Q: What does ωB97M-V//ωB97X-D3(BJ) give for the dissociation of InFI into InI and F in the gas phase (remark: not checked against measurements)?
A: The dissociation energy at 0 K is 2.90 eV.

Q: What does ωB97M-V//ωB97X-D3(BJ) give for the gas-phase dissociation ZrCp2Me2 → ZrCp2Me + CH3 (remark: not checked against measurements)?
A: The dissociation energy at 0 K is 2.64 eV.

Task: estimate the r2SCAN-D4//ωB97X-D3(BJ) result for the gas-phase dissociation ZrEtCl2 → ZrEtCl + Cl (remark: not checked against measurements; a ground state's spin is unsure).
Answer: dissociation energy at 0 K 5.36 eV

Task: estimate the B2GP-PLYP-D3(BJ)//ωB97X-D3(BJ) result for the gas-phase dissociation (SiH2O)3 → H5O3Si3 (SMILES O1[SiH]O[SiH2]O[SiH2]1) + H (parent molecule: cyclotrisiloxane) (remark: not checked against measurements).
Answer: dissociation energy at 0 K 3.94 eV

Task: estimate the ωB97M-V//ωB97X-D3(BJ) result for the gas-phase dissociation Ir(thd)(CO) → Ir(thd) + CO (thd: 2,2,6,6-tetramethyl-3,5-heptanedionato) (remark: not checked against measurements; far from the other functionals).
Answer: dissociation energy at 0 K 2.92 eV

Q: What does ωB97M-V//ωB97X-D3(BJ) give for the gas-phase dissociation Hf(OMe)4(CO) → Hf(OMe)4 + CO (remark: not checked against measurements)?
A: The dissociation energy at 0 K is 0.10 eV.

Q: What does ωB97M-V//ωB97X-D3(BJ) give for the gas-phase dissociation InMeF(dmp) → InF(dmp) + CH3 (dmp: 3-dimethylaminopropyl) (remark: not checked against measurements)?
A: The dissociation energy at 0 K is 2.80 eV.

Q: What does CCSD(T)//ωB97X-D3(BJ) give for the dissociation of gaseous SiF(OH) into SiF and OH (remark: not checked against measurements)?
A: The dissociation energy at 0 K is 5.51 eV.

Task: estimate the PBE0-D3(BJ)//ωB97X-D3(BJ) result for the gas-phase dissociation IrCp(SMe2) → IrCp + Me2S (remark: not checked against measurements; a ground state's spin is unsure).
Answer: dissociation energy at 0 K 2.20 eV

Task: estimate the ωB97M-V//ωB97X-D3(BJ) result for the gas-phase dissociation HfH(NMe2)3 → HfH(NMe2)2 + NMe2 (remark: not checked against measurements).
Answer: dissociation energy at 0 K 4.32 eV

Task: estimate the r2SCAN-D4//ωB97X-D3(BJ) result for the gas-phase dissociation ZnEtPh → ZnPh + C2H5 (remark: not checked against measurements).
Answer: dissociation energy at 0 K 2.63 eV

Q: What does PBE0-D3(BJ)//ωB97X-D3(BJ) give for the gas-phase dissociation SiH2(OMe) → SiH(OMe) + H (remark: not checked against measurements)?
A: The dissociation energy at 0 K is 2.39 eV.

Q: What does r2SCAN-D4//ωB97X-D3(BJ) give for the gas-phase dissociation MoO2Cl(NEtMe) → MoOCl(NEtMe) + O (remark: not checked against measurements; a ground state's spin is unsure)?
A: The dissociation energy at 0 K is 6.80 eV.

Q: What does r2SCAN-D4//ωB97X-D3(BJ) give for the gas-phase dissociation n-C4F9 → 1-C4F8 + F (parent molecule: nonafluorobutyl radical) (remark: not checked against measurements)?
A: The dissociation energy at 0 K is 2.65 eV.

Task: estimate the ωB97M-V//ωB97X-D3(BJ) result for the gas-phase dissociation GaEt2Cl → GaEt2 + Cl (remark: not checked against measurements).
Answer: dissociation energy at 0 K 4.73 eV

Q: What does PBE0-D3(BJ)//ωB97X-D3(BJ) give for the gas-phase dissociation HfCl2(NMe2)2 → HfCl(NMe2)2 + Cl (remark: not checked against measurements)?
A: The dissociation energy at 0 K is 5.41 eV.